Calculated properties

| crystal | symmetry | theory | remark | birefringence |
|---|---|---|---|---|
| Li3BO3 | P21/c | r2SCAN | of the electrons alone, at long wavelengths | 0.0668 |